DFT results

At the DD-RSH-CAM level, a Gd_Ga center in GaAlSb2 (P-4m2) (ordered phase of the alloy) shows a d_min(Gd–Sb), q = 0 of 2.94 angstrom and a distance of the Gd atom from the lattice site, charge 0 of 0.10 angstrom.